Relaxed structures from a DFT study of Se on As's site next to a vacancy of Ga in GaAs (F-43m)

They can include metastable forms and reference structures, such as a clean host or a free molecule. Learned potentials proposed many of the starting structures, and made any amorphous part.

A periodic cell (As127Ga127Se, charge -1, net moment 1 μB), relaxed in DD-r2SCAN (8.6% exact exchange):
255
Lattice="-11.3151 11.3151 11.3151 11.3151 -11.3151 11.3151 11.3151 11.3151 -11.3151" pbc="T T T"
Ga 11.311 8.488 -8.484
Ga 8.487 11.316 -8.486
As 12.728 7.076 -7.068
As 9.898 9.901 -7.068
As 7.074 12.73 -7.07
Ga 11.311 5.664 -5.653
Ga 8.479 8.482 -5.657
Ga 5.657 11.313 -5.658
Ga 11.309 11.318 -5.647
As 12.729 4.248 -4.241
As 9.901 7.081 -4.235
As 7.071 9.9 -4.243
As 4.245 12.73 -4.242
As 4.249 18.379 -4.239
Ga 5.664 2.829 -2.827
Ga 11.315 2.831 -2.828
Ga 8.482 5.659 -2.832
Ga 14.142 5.667 -2.824
Ga 5.654 8.482 -2.835
Ga 11.305 8.508 -2.809
Ga 8.483 11.313 -2.816
Ga 5.667 14.136 -2.82
Ga 2.83 16.966 -2.826
As 7.075 1.413 -1.413
As 12.73 1.414 -1.415
As 4.241 4.242 -1.419
As 9.9 4.246 -1.415
As 15.563 4.245 -1.421
As 7.071 7.071 -1.417
As 12.728 7.085 -1.406
As 4.24 9.898 -1.419
As 9.907 9.927 -1.387
As 1.414 12.729 -1.415
As 7.08 12.735 -1.404
As 4.244 15.555 -1.414
As 1.415 18.384 -1.413
Ga 5.66 -0.001 0.004
Ga 2.828 2.829 -0.002
Ga 8.488 2.83 0.002
Ga 14.147 2.829 -0.004
Ga 5.656 5.659 -0.004
Ga 11.313 5.665 0.002
Ga 2.828 8.481 -0.008
Ga 8.482 8.498 -0.006
Ga 5.666 11.311 -0.007
Ga 2.833 14.14 0.002
Ga -0.002 16.971 0.002
Ga 5.665 16.963 0.004
Ga 8.554 14.065 0.062
As 1.413 -1.414 1.415
As 7.074 -1.416 1.414
As 18.39 -1.411 1.413
As -1.414 1.417 1.413
As 4.242 1.415 1.415
As 9.9 1.413 1.415
As 15.561 1.414 1.41
As 1.412 4.243 1.413
As 7.071 4.245 1.414
As 12.73 4.244 1.412
As 4.24 7.069 1.413
As 9.901 7.081 1.414
As 1.415 9.897 1.41
As 7.069 9.898 1.415
As 4.249 12.728 1.412
As 7.08 15.543 1.392
As 1.415 15.558 1.415
Ga 8.533 11.378 2.724
Ga 2.826 0.002 2.832
Ga 8.483 0 2.832
Ga 14.142 -0.005 2.823
Ga 0 2.829 2.831
Ga 5.655 2.832 2.831
Ga 11.315 2.829 2.829
Ga 16.974 2.827 2.828
Ga -2.827 5.655 2.83
Ga 2.827 5.657 2.829
Ga 8.488 5.665 2.826
Ga 14.146 5.657 2.828
Ga 0.002 8.484 2.828
Ga 5.659 8.489 2.822
Ga 11.317 8.499 2.832
Ga -2.829 11.312 2.828
Ga 2.833 11.316 2.823
Ga 0 14.144 2.829
Ga 5.671 14.149 2.825
Ga 2.828 16.975 2.832
As 4.242 -1.414 4.247
As 9.9 -1.415 4.24
As 15.56 -1.413 4.241
As 1.413 1.415 4.249
As 7.067 1.416 4.247
As 12.729 1.413 4.242
As -1.414 4.242 4.247
As 4.242 4.246 4.247
As 9.897 4.244 4.243
As 15.56 4.242 4.243
As -4.241 7.07 4.245
As 1.413 7.07 4.245
As 7.077 7.08 4.242
As 12.729 7.07 4.24
As -1.414 9.898 4.243
As 4.242 9.899 4.241
As 9.896 9.93 4.215
As -4.242 12.729 4.24
As 1.416 12.729 4.242
As 7.077 12.708 4.217
As -1.416 15.561 4.243
As 4.243 15.558 4.24
Ga 14.137 -2.835 5.643
Ga 8.502 8.507 5.642
Ga 5.663 11.321 5.643
Ga 2.824 -2.821 5.666
Ga 8.487 -2.833 5.651
Ga 5.65 0.004 5.666
Ga 11.31 -0.001 5.657
Ga -2.826 2.824 5.667
Ga 2.825 2.834 5.668
Ga 8.48 2.832 5.662
Ga 14.145 2.825 5.657
Ga -5.649 5.649 5.663
Ga 0.004 5.654 5.667
Ga 5.661 5.665 5.658
Ga 11.315 5.657 5.656
Ga -2.82 8.478 5.663
Ga 2.83 8.487 5.657
Ga 14.15 8.47 5.66
Ga -5.642 11.308 5.66
Ga 0.003 11.314 5.657
Ga 11.336 11.286 5.661
Ga -2.829 14.143 5.656
Ga 2.829 14.149 5.657
As 9.907 -4.259 7.049
As 4.245 -4.241 7.072
As 15.555 -4.246 7.062
As 1.413 -1.405 7.085
As 7.07 -1.417 7.072
As 12.729 -1.416 7.066
As -1.414 1.416 7.084
As 4.233 1.416 7.085
As 9.895 1.414 7.075
As -4.237 4.241 7.081
As 1.412 4.242 7.084
As 7.063 4.243 7.08
As 12.728 4.241 7.071
As -1.413 7.065 7.081
As 4.243 7.072 7.073
As 9.899 7.075 7.065
As -4.235 9.894 7.076
As 1.413 9.899 7.073
As 7.074 9.904 7.062
As -7.058 12.714 7.079
As -1.413 12.731 7.071
As 4.244 12.729 7.066
As -4.247 15.559 7.065
Ga 8.489 -5.661 8.47
Ga 14.142 -5.669 8.467
Ga 5.65 -2.822 8.492
Ga 11.315 -2.836 8.472
Ga 2.803 0.025 8.519
Ga 8.476 0.002 8.491
Ga 14.142 -0.003 8.483
Ga -0.006 2.834 8.517
Ga 5.636 2.838 8.506
Ga 11.312 2.828 8.488
Ga -2.81 5.638 8.512
Ga 2.83 5.661 8.499
Ga 8.485 5.661 8.483
Ga -5.65 8.478 8.492
Ga 0.008 8.476 8.495
Ga 5.661 8.49 8.481
Ga 11.314 8.48 8.488
Ga -8.481 11.31 8.493
Ga -2.822 11.313 8.489
Ga 2.831 11.316 8.483
Ga 8.497 11.317 8.467
Ga 5.665 14.143 8.472
As 9.902 -7.073 9.892
As 12.729 -4.252 9.889
As 7.073 -4.245 9.892
As 4.234 -1.405 9.908
As 9.898 -1.42 9.894
As 1.397 1.431 9.945
As 7.058 1.415 9.909
As -1.411 4.239 9.938
As 4.216 4.236 9.928
As 9.897 4.244 9.9
As -4.239 7.067 9.904
As 1.409 7.063 9.911
As 7.072 7.073 9.898
As -7.068 9.896 9.905
As -1.412 9.899 9.901
As 4.245 9.903 9.896
As 9.902 9.902 9.896
As 7.08 12.73 9.889
Ga 11.314 -11.314 11.313
Ga 8.487 -8.485 11.309
Ga 5.656 -5.653 11.312
Ga 11.313 -5.659 11.309
Ga 2.812 -2.801 11.335
Ga 8.481 -2.827 11.312
Ga 5.629 0.016 11.335
Ga 11.315 -0.003 11.311
Ga 8.479 2.831 11.317
Ga 5.645 5.661 11.309
Ga -8.486 8.484 11.319
Ga -2.82 8.479 11.319
Ga 2.833 8.478 11.308
Ga 8.485 8.488 11.311
Ga 0.003 11.311 11.317
Ga 5.662 11.315 11.307
Ga -0.093 0.107 11.402
Ga 2.721 2.921 11.402
Ga 0.079 5.59 11.377
As 7.071 -7.07 12.727
As 4.238 -4.236 12.727
As 9.899 -4.243 12.727
As 1.385 -1.375 12.736
As 7.064 -1.41 12.727
As 4.204 1.443 12.736
As 9.899 1.413 12.727
As 7.062 4.243 12.729
As -7.071 7.069 12.729
As -1.4 7.063 12.708
As 4.245 7.074 12.73
As 9.898 7.073 12.729
As 1.415 9.894 12.727
As -1.295 1.59 12.914
As 1.238 4.124 12.914
Ga 2.765 5.61 14.039
Ga 5.66 -2.832 14.143
Ga 5.644 2.826 14.147
Ga -2.818 5.646 14.112
Ga 8.479 5.655 14.141
Ga -5.657 8.485 14.143
Ga -0.006 8.472 14.14
Ga 5.654 8.484 14.137
Ga 2.839 -0.011 14.16
Se 1.381 1.448 15.538
As -1.408 4.236 15.51
As 4.213 4.247 15.53
As 1.435 7.066 15.532
As 4.25 -1.422 15.571
As -4.237 7.065 15.55
As 7.064 7.066 15.557
Ga -2.811 2.815 16.915
Ga 0.013 5.639 16.915
Ga 2.857 2.807 16.976
Ga 5.637 5.641 16.957
Ga -5.654 5.657 16.966
As 1.429 -1.429 18.394
As -1.399 1.415 18.361
As -4.228 4.236 18.364
As 1.413 4.227 18.361
Ga 0.001 2.827 19.789
As 1.414 1.414 21.212

A periodic cell (As127Ga127Se, charge -2), relaxed in DD-r2SCAN (8.6% exact exchange):
255
Lattice="-11.3151 11.3151 11.3151 11.3151 -11.3151 11.3151 11.3151 11.3151 -11.3151" pbc="T T T"
Ga 11.312 8.486 -8.484
As 12.73 7.073 -7.071
As 9.896 9.899 -7.07
As 7.07 12.728 -7.071
Ga 11.312 5.659 -5.658
Ga 8.474 8.48 -5.66
Ga 11.307 11.318 -5.648
Ga 8.487 14.139 -5.649
As 12.731 4.247 -4.242
As 9.898 7.072 -4.244
As 7.066 9.898 -4.246
As 4.243 12.729 -4.242
Ga 5.659 2.827 -2.827
Ga 11.317 2.831 -2.828
Ga 16.978 2.84 -2.839
Ga 8.479 5.658 -2.833
Ga 14.141 5.669 -2.822
Ga 5.647 8.478 -2.838
Ga 11.303 8.497 -2.823
Ga 8.478 11.312 -2.818
Ga 5.667 14.132 -2.818
Ga 2.835 16.965 -2.821
As 7.073 1.412 -1.412
As 12.73 1.413 -1.415
As 4.236 4.243 -1.422
As 9.899 4.246 -1.415
As 15.556 4.245 -1.414
As 7.068 7.071 -1.418
As 12.726 7.085 -1.407
As 4.24 9.898 -1.419
As 9.904 9.909 -1.409
As 1.415 12.728 -1.415
As 7.084 12.737 -1.402
As 4.252 15.557 -1.408
As 1.417 18.385 -1.412
Ga 0.001 0 -0.002
Ga 5.664 -0.007 0.008
Ga 2.828 2.827 -0.002
Ga 8.488 2.829 0.002
Ga 14.143 2.831 -0.001
Ga 5.652 5.658 -0.007
Ga 11.31 5.668 0.003
Ga 2.826 8.48 -0.011
Ga 8.478 8.502 -0.007
Ga 5.667 11.312 -0.008
Ga 2.837 14.139 0.002
Ga 0 16.971 0.002
Ga 11.21 11.406 0.058
Ga 8.56 14.064 0.075
As 1.414 -1.415 1.416
As 18.386 -1.413 1.413
As 4.243 1.414 1.416
As 9.9 1.411 1.415
As 15.559 1.413 1.411
As 1.412 4.244 1.412
As 7.071 4.246 1.413
As 12.727 4.246 1.414
As 4.241 7.072 1.413
As 9.899 7.086 1.414
As 1.415 9.899 1.411
As 7.076 9.909 1.418
As 4.254 12.731 1.414
As 1.418 15.558 1.415
Ga 8.544 11.406 2.725
Ga 5.667 -2.839 2.841
Ga 2.828 0.001 2.835
Ga 8.487 -0.009 2.834
Ga 14.14 -0.009 2.821
Ga 19.8 0 2.827
Ga -0.001 2.829 2.83
Ga 5.658 2.831 2.831
Ga 11.314 2.827 2.829
Ga 16.973 2.827 2.827
Ga -2.827 5.656 2.829
Ga 2.828 5.659 2.827
Ga 8.488 5.668 2.825
Ga 14.143 5.66 2.831
Ga 0.002 8.486 2.827
Ga 5.663 8.497 2.818
Ga 11.317 8.509 2.832
Ga -2.832 11.315 2.831
Ga 2.837 11.318 2.821
Ga 0.001 14.144 2.829
Ga 5.69 14.148 2.825
Ga 2.837 16.971 2.834
As 4.243 -1.415 4.244
As 9.899 -1.425 4.241
As 15.551 -1.421 4.241
As 1.412 1.416 4.248
As 7.07 1.413 4.244
As 12.727 1.41 4.242
As -1.415 4.243 4.247
As 4.244 4.247 4.245
As 9.9 4.246 4.241
As 15.559 4.242 4.244
As -4.242 7.07 4.246
As 1.415 7.073 4.244
As 7.079 7.085 4.241
As 12.727 7.075 4.242
As -1.414 9.9 4.244
As 4.25 9.908 4.241
As 9.897 9.94 4.214
As 1.418 12.731 4.242
As 7.105 12.739 4.234
As -1.417 15.559 4.241
As 4.254 15.559 4.241
Ga 14.117 -2.854 5.632
Ga 8.505 8.516 5.64
Ga 5.682 11.341 5.632
Ga 5.667 -5.649 5.661
Ga 2.824 -2.821 5.665
Ga 8.478 -2.839 5.661
Ga 5.649 0.004 5.665
Ga 11.307 -0.009 5.655
Ga 16.965 -0.007 5.654
Ga 2.825 2.837 5.667
Ga 8.485 2.831 5.657
Ga 14.143 2.823 5.657
Ga -5.651 5.65 5.665
Ga 0.004 5.656 5.667
Ga 5.664 5.669 5.655
Ga 11.316 5.66 5.658
Ga -2.821 8.479 5.665
Ga 2.836 8.494 5.653
Ga 14.148 8.477 5.662
Ga -5.649 11.311 5.662
Ga 0.005 11.316 5.657
Ga -2.832 14.142 5.658
Ga 2.837 14.152 5.655
As 4.24 -4.238 7.075
As 9.904 -4.248 7.064
As 15.547 -4.249 7.061
As 1.411 -1.407 7.079
As 7.066 -1.412 7.075
As 12.726 -1.421 7.065
As -1.416 1.416 7.083
As 4.236 1.417 7.079
As 9.896 1.413 7.073
As -4.238 4.242 7.082
As 1.412 4.244 7.083
As 7.071 4.245 7.071
As 12.729 4.242 7.073
As -7.067 7.066 7.078
As -1.413 7.066 7.082
As 4.245 7.077 7.069
As 9.9 7.08 7.065
As -4.238 9.895 7.078
As 1.415 9.9 7.073
As 7.077 9.912 7.061
As -7.067 12.719 7.078
As -1.414 12.729 7.073
As 4.25 12.732 7.065
As -4.251 15.558 7.065
Ga 8.478 -5.65 8.471
Ga 14.125 -5.677 8.457
Ga 5.647 -2.819 8.494
Ga 11.303 -2.835 8.476
Ga 2.802 0.026 8.512
Ga 8.475 0.003 8.493
Ga 14.139 -0.007 8.479
Ga -0.004 2.833 8.519
Ga 5.646 2.84 8.492
Ga 11.312 2.827 8.487
Ga -2.807 5.635 8.515
Ga 2.831 5.666 8.497
Ga 8.486 5.665 8.482
Ga -5.647 8.475 8.498
Ga 0.011 8.476 8.497
Ga 5.665 8.496 8.477
Ga 11.316 8.485 8.488
Ga -8.483 11.311 8.496
Ga -2.821 11.308 8.494
Ga 2.836 11.319 8.479
Ga 8.505 11.333 8.457
As 12.727 -9.899 9.898
As 9.899 -7.071 9.887
As 12.726 -4.25 9.888
As 7.068 -4.239 9.901
As 4.232 -1.403 9.907
As 9.898 -1.413 9.901
As 1.404 1.424 9.935
As 7.058 1.417 9.908
As -1.409 4.238 9.938
As 4.234 4.239 9.906
As 9.897 4.245 9.9
As -4.235 7.063 9.91
As 1.406 7.06 9.913
As 7.072 7.076 9.897
As -7.067 9.895 9.907
As -1.413 9.891 9.907
As 4.245 9.903 9.896
As 9.9 9.908 9.893
As 7.079 12.732 9.888
Ga 8.488 -8.482 11.305
Ga 5.652 -5.651 11.315
Ga 11.31 -5.66 11.305
Ga 2.81 -2.799 11.335
Ga 8.479 -2.824 11.315
Ga 5.627 0.018 11.335
Ga 11.312 0 11.314
Ga 8.476 2.833 11.318
Ga -5.629 5.635 11.338
Ga 5.641 5.665 11.308
Ga -8.48 8.479 11.323
Ga -2.807 8.458 11.338
Ga 2.831 8.476 11.307
Ga 8.486 8.491 11.308
Ga 0.004 11.306 11.317
Ga 5.664 11.318 11.304
Ga 2.738 2.933 11.373
Ga 0.08 5.583 11.39
As 9.9 -9.898 12.727
As 7.071 -7.07 12.727
As 4.236 -4.235 12.73
As 9.899 -4.242 12.726
As 1.384 -1.375 12.727
As 7.064 -1.407 12.73
As 4.203 1.444 12.727
As 9.898 1.417 12.729
As -4.206 4.238 12.735
As 7.058 4.244 12.729
As -1.409 7.034 12.735
As -7.063 7.066 12.731
As 4.234 7.067 12.734
As 9.897 7.073 12.728
As -4.238 9.891 12.731
As 1.412 9.89 12.729
As -1.261 1.572 12.884
As 1.256 4.089 12.884
Ga 2.738 5.6 14.04
Ga 5.659 -2.83 14.146
Ga 5.635 2.826 14.147
Ga 8.476 5.655 14.14
Ga -0.004 8.454 14.14
Ga 5.646 8.48 14.133
Ga 2.836 -0.007 14.155
Ga -2.755 5.583 14.224
As -1.261 4.089 15.401
Se 1.385 1.444 15.529
As 4.203 4.246 15.529
As 1.404 7.038 15.549
As 4.248 -1.42 15.569
As 7.069 1.416 15.557
As -4.231 7.06 15.551
As 7.058 7.065 15.556
Ga -2.771 2.933 16.882
Ga -0.105 5.6 16.882
Ga 0.01 -0.007 16.98
Ga 2.836 2.818 16.98
Ga 5.627 5.638 16.955
As -1.418 1.444 18.348
As 1.384 4.246 18.348
As 1.424 -1.42 18.393
As -4.239 4.239 18.379
Ga 0.002 2.826 19.779

A periodic cell (As127Ga127Se, charge -2), relaxed in r2SCAN:
255
Lattice="-11.3357 11.3357 11.3357 11.3357 -11.3357 11.3357 11.3357 11.3357 -11.3357" pbc="T T T"
Ga 11.333 8.501 -8.499
As 12.753 7.086 -7.083
As 9.914 9.918 -7.083
As 7.083 12.752 -7.083
Ga 11.333 5.669 -5.668
Ga 8.49 8.495 -5.67
Ga 11.328 11.339 -5.658
Ga 8.503 14.165 -5.659
As 9.916 7.085 -4.252
As 7.08 9.917 -4.253
As 12.754 4.255 -4.249
As 4.251 12.752 -4.25
Ga 5.669 2.833 -2.832
Ga 11.337 2.836 -2.833
Ga 17.009 2.846 -2.845
Ga 8.494 5.668 -2.838
Ga 14.166 5.679 -2.827
Ga 5.657 8.494 -2.843
Ga 11.323 8.513 -2.827
Ga 8.493 11.333 -2.823
Ga 5.678 14.158 -2.823
Ga 2.84 16.995 -2.826
As 7.086 1.414 -1.415
As 12.753 1.416 -1.418
As 4.243 4.251 -1.424
As 9.917 4.254 -1.417
As 15.585 4.253 -1.417
As 7.081 7.085 -1.42
As 12.749 7.098 -1.409
As 4.248 9.917 -1.421
As 9.922 9.928 -1.411
As 1.418 12.752 -1.418
As 7.097 12.761 -1.404
As 4.26 15.585 -1.411
As 1.419 18.418 -1.415
Ga 0.001 0 -0.002
Ga 5.674 -0.007 0.008
Ga 2.833 2.832 -0.002
Ga 8.503 2.834 0.002
Ga 14.169 2.836 -0.001
Ga 5.662 5.668 -0.007
Ga 11.331 5.678 0.003
Ga 2.831 8.495 -0.011
Ga 8.494 8.518 -0.007
Ga 5.678 11.333 -0.007
Ga 2.842 14.165 0.002
Ga 0 17.002 0.002
Ga 11.23 11.428 0.059
Ga 8.576 14.089 0.075
As 1.417 -1.418 1.418
As 18.42 -1.415 1.415
As 4.251 1.417 1.418
As 9.918 1.413 1.418
As 15.587 1.415 1.413
As 1.414 4.251 1.415
As 7.083 4.254 1.416
As 12.75 4.254 1.417
As 4.249 7.085 1.415
As 9.917 7.099 1.417
As 1.418 9.918 1.413
As 7.09 9.928 1.421
As 4.262 12.755 1.417
As 1.42 15.586 1.418
Ga 8.56 11.428 2.729
Ga 5.678 -2.844 2.846
Ga 2.833 0.001 2.84
Ga 8.503 -0.009 2.839
Ga 14.166 -0.009 2.827
Ga 19.836 0 2.832
Ga -0.001 2.834 2.835
Ga 5.668 2.836 2.836
Ga 11.335 2.833 2.834
Ga 17.004 2.832 2.832
Ga -2.832 5.666 2.834
Ga 2.833 5.669 2.832
Ga 8.504 5.678 2.83
Ga 14.169 5.67 2.836
Ga 0.001 8.501 2.832
Ga 5.673 8.513 2.822
Ga 11.338 8.525 2.837
Ga -2.837 11.336 2.836
Ga 2.843 11.339 2.827
Ga 0.001 14.17 2.834
Ga 5.7 14.173 2.83
Ga 2.842 17.002 2.839
As 9.918 -1.428 4.249
As 15.579 -1.424 4.249
As 12.75 1.413 4.249
As 9.918 4.254 4.249
As 7.092 7.098 4.248
As 12.75 7.088 4.249
As 4.258 9.926 4.249
As 9.915 9.959 4.221
As 1.421 12.754 4.249
As 7.118 12.762 4.241
As -1.42 15.587 4.249
As 4.262 15.587 4.249
As 4.251 -1.417 4.252
As 1.415 1.419 4.256
As 7.083 1.416 4.252
As 15.587 4.25 4.252
As -1.417 4.251 4.255
As 4.252 4.255 4.253
As -4.249 7.083 4.254
As 1.417 7.086 4.252
As -1.417 9.918 4.252
Ga 14.143 -2.859 5.642
Ga 5.692 11.362 5.642
Ga 5.678 -5.66 5.671
Ga 2.829 -2.826 5.676
Ga 8.494 -2.844 5.671
Ga 5.66 0.004 5.676
Ga 11.328 -0.009 5.665
Ga 16.996 -0.007 5.664
Ga 2.83 2.842 5.677
Ga 8.5 2.836 5.668
Ga 14.168 2.829 5.668
Ga -5.661 5.66 5.675
Ga 0.004 5.666 5.677
Ga 5.674 5.679 5.666
Ga 11.337 5.67 5.668
Ga -2.826 8.495 5.675
Ga 2.841 8.509 5.664
Ga 8.521 8.532 5.65
Ga 14.173 8.492 5.672
Ga -5.659 11.332 5.672
Ga 0.005 11.336 5.668
Ga -2.837 14.168 5.668
Ga 2.843 14.177 5.665
As 9.923 -4.257 7.075
As 15.575 -4.256 7.074
As 4.248 -4.246 7.087
As 1.414 -1.41 7.092
As 7.08 -1.414 7.087
As 12.75 -1.424 7.078
As -1.418 1.419 7.096
As 4.244 1.42 7.092
As 9.914 1.415 7.086
As -4.245 4.249 7.095
As 12.753 4.25 7.086
As 1.414 4.252 7.096
As 7.084 4.253 7.084
As -7.08 7.079 7.091
As -1.416 7.079 7.095
As 4.252 7.09 7.083
As 9.918 7.093 7.078
As -4.246 9.913 7.091
As 1.417 9.918 7.086
As 7.09 9.93 7.074
As -7.08 12.742 7.091
As -1.417 12.752 7.086
As 4.258 12.755 7.078
As -4.259 15.587 7.078
Ga 8.494 -5.661 8.486
Ga 14.151 -5.687 8.472
Ga 5.657 -2.824 8.51
Ga 11.323 -2.84 8.491
Ga 2.807 0.026 8.527
Ga 8.49 0.003 8.509
Ga 14.165 -0.007 8.495
Ga -0.004 2.838 8.535
Ga 5.656 2.846 8.508
Ga 11.333 2.832 8.503
Ga -2.812 5.646 8.531
Ga 2.836 5.676 8.513
Ga 8.501 5.675 8.497
Ga -5.657 8.49 8.514
Ga 0.011 8.491 8.513
Ga 5.675 8.512 8.492
Ga 11.336 8.5 8.504
Ga -8.498 11.332 8.512
Ga -2.826 11.329 8.509
Ga 2.841 11.34 8.495
Ga 8.521 11.354 8.472
As 12.75 -9.917 9.916
As 9.917 -7.084 9.905
As 12.749 -4.258 9.906
As 7.081 -4.247 9.919
As 4.239 -1.406 9.924
As 9.916 -1.415 9.919
As 7.071 1.42 9.926
As 4.241 4.247 9.925
As 9.915 4.252 9.918
As -4.243 7.076 9.928
As 1.408 7.072 9.932
As 7.084 7.089 9.915
As -7.08 9.913 9.925
As -1.416 9.909 9.925
As 4.252 9.921 9.914
As 9.918 9.926 9.911
As 7.092 12.756 9.906
As 1.407 1.427 9.953
As -1.412 4.245 9.957
Ga 8.504 -8.497 11.326
Ga 5.662 -5.661 11.336
Ga 11.331 -5.67 11.326
Ga 8.494 -2.829 11.336
Ga 11.333 0 11.335
Ga 8.491 2.838 11.339
Ga 5.651 5.675 11.329
Ga -8.495 8.495 11.344
Ga 2.836 8.491 11.328
Ga 8.501 8.507 11.329
Ga 0.004 11.327 11.337
Ga 5.674 11.338 11.325
Ga 2.815 -2.804 11.356
Ga 5.638 0.018 11.356
Ga 2.741 2.939 11.395
Ga -5.64 5.645 11.358
Ga 0.08 5.593 11.411
Ga -2.812 8.473 11.358
As 7.083 -7.083 12.75
As 9.917 -4.25 12.75
As 1.386 -1.377 12.75
As 4.21 1.447 12.75
As 9.918 -9.916 12.75
As 4.243 -4.243 12.753
As 7.077 -1.41 12.753
As 9.916 1.419 12.753
As -4.213 4.245 12.758
As 7.07 4.252 12.752
As -1.412 7.047 12.758
As -7.076 7.079 12.755
As 4.241 7.079 12.757
As 9.915 7.086 12.752
As -4.245 9.909 12.755
As 1.414 9.908 12.752
As -1.26 1.579 12.91
As 1.254 4.094 12.91
Ga 2.741 5.609 14.065
Ga 5.669 -2.836 14.171
Ga 2.841 -0.008 14.181
Ga 5.645 2.831 14.172
Ga -2.759 5.593 14.25
Ga 8.491 5.665 14.166
Ga -0.004 8.469 14.166
Ga 5.656 8.496 14.158
As -1.26 4.094 15.424
As 4.256 -1.423 15.597
Se 1.385 1.448 15.556
As 7.081 1.419 15.585
As 4.21 4.254 15.557
As -4.238 7.072 15.579
As 1.407 7.051 15.577
As 7.071 7.078 15.584
Ga -2.775 2.939 16.912
Ga -0.105 5.609 16.911
Ga 0.01 -0.008 17.012
Ga 2.841 2.823 17.012
Ga 5.638 5.648 16.986
As 1.427 -1.423 18.427
As -1.42 1.447 18.381
As -4.245 4.247 18.411
As 1.386 4.254 18.381
Ga 0.002 2.831 19.815
